According to DFT (r2SCAN), Cu3VSeS3 (R3m) has an energy spacing of the two uppermost valence bands of 0.00 eV.